Calculated properties

We ran r²SCAN+D3(BJ)-ATM+SOC on a neutral niobium-site vacancy in NbAlN2 (P-3m1) (under +2.4% of biaxial strain in the (0001) plane (on the ordered crystal's own axes), 36-atom cell) and found that its DOS near EF (about ±0.4 eV) is 0.214 states/eV per atom.

When a neutral phosphorus-site vacancy (next to 2 Al and 2 Ga) in ordered Ga0.8Al0.2P (Imm2) (30-atom cell, from the pure elements) is calculated with RPBE (remark: doubtful: it includes the strain energy of another functional's geometry), the formation enthalpy is 3.56 eV.